[DFT (r2SCAN)] Ba3HfO9Ti2 (Pmm2), +0.8% [010] uniaxial strain: first-shell O bond distance (max.) = 2.124 Å, mean ε_trans = -0.227 %
[DFT-PBEsol] NbO4Ti (Pmn21): first-shell O bond distance (max.) = 2.053 Å
[DFT (LDA)] lanthanum yttrium oxide (Cm), (001) in-plane biaxial strain of +2%: first-shell O bond distance (max.) = 2.637 Å, out-of-plane strain ε⊥ for the (001) orientation = -1.593 %
[DFT-PBEsol] NbO10Sb2Ta (Pm), (100) in-plane biaxial strain of -1.5%: first-shell O bond distance (max.) = 2.183 Å, out-of-plane strain ε⊥ for the (100) orientation = 0.866 %
[DFT (r2SCAN)] IrWO5 (Amm2), -1.6% biaxial strain in the (001) plane: first-shell O bond distance (max.) = 2.091 Å, out-of-plane strain ε⊥ for the (001) orientation = 0.680 %
[DFT-PBEsol] N2O3Zr3 (Cmc21), (100) in-plane biaxial strain of +1%: first-shell O bond distance (max.) = 2.351 Å, out-of-plane strain ε⊥ for the (100) orientation = -0.934 %
[DFT-PBE] Bi4O4SeTe (C2/m), +1.5% [001] uniaxial strain: first-shell O bond distance (max.) = 2.403 Å, mean ε_trans = -0.466 %
[DFT-PBEsol] HfO8TiZr2 (Pm), -1% [001] uniaxial strain: first-shell O bond distance (max.) = 2.157 Å, mean ε_trans = 0.425 %
[DFT-PBE] O10Ta3V (Pm), -2% [010] uniaxial strain: first-shell O bond distance (max.) = 2.240 Å, mean ε_trans = 0.617 %
[DFT-PBE] MgScYO4 (Aem2): first-shell O bond distance (max.) = 2.232 Å
[DFT-PBE] GeO4Si (Cmmm), (100) in-plane biaxial strain of +0.5%: first-shell O bond distance (max.) = 1.967 Å, out-of-plane strain ε⊥ for the (100) orientation = -0.174 %
[DFT-PBE] BaO6PbZr2 (Pmm2), -2.4% [100] uniaxial strain: first-shell O bond distance (max.) = 2.300 Å, mean ε_trans = 0.779 %
[DFT-PBEsol] orthorhombic-I hafnium oxide, (100) in-plane biaxial strain of +1.6%: first-shell O bond distance (max.) = 2.220 Å, out-of-plane strain ε⊥ for the (100) orientation = -1.417 %
[PBE+D3(BJ)] CdO4SnZn2 (Imm2), at 5 gigapascals: first-shell O bond distance (max.) = 2.264 Å, (V − V0)/V0 = -12.22 %
[DFT-PBEsol] O8PbRu3 (C2/m), -2% [001] uniaxial strain: first-shell O bond distance (max.) = 2.353 Å, mean ε_trans = 0.904 %
[DFT-PBEsol] InLiO6Sn2 (Pmm2), (001) in-plane biaxial strain of -0.5%: first-shell O bond distance (max.) = 2.284 Å, out-of-plane strain ε⊥ for the (001) orientation = 0.484 %